Simulation summary

| Formula | Case | Theory | Remark | Result |
|---|---|---|---|---|
| a-SiO2 surface, OH coverage 4.1 nm⁻² | reaction O-H* + SiMe3(OMe) → O-SiMe2(OMe)* + CH4 (first ligand exchange), periodic surface cell, 1.45 nm² | r2SCAN+rVV10 | this method missed its lab check on barriers; a higher saddle may lie on the way; one patch of a glass that a learned potential made; the reference surface relaxed to a lower form | activation barrier (from the adsorbed state) 1.80 eV; transition-state energy (relative to the separated reactants) 0.78 eV; reverse barrier (from the adsorbed products) 2.68 eV; overall barrier (largest rise from any state to a later one, desorption included) 1.80 eV |
| otherwise H-covered Si(110) | reaction Cl* + H* → HCl(g) (recombinative desorption) at two bonded surface atoms (Si-Cl and Si-H), 1.25 nm² cell | r2SCAN+rVV10 | this method missed its lab check on barriers | activation barrier 2.82 eV; reverse barrier (from the adsorbed products) 0.00 eV; overall barrier (largest rise from any state to a later one, desorption included) 3.12 eV |